First-principles data

revPBE run on tetragonal barium strontium titanium oxide BaSrTi2O6 in P4mm, #99, uniaxial [110] strain of +1.6%, laterally clamped finished: electron effective mass = 0.60 electron masses
r2SCAN+rVV10 run on monoclinic Nb3SnS6Se2 in Pm, #6 finished: density of states within about 0.4 eV of the Fermi level = 0.487 states/eV per atom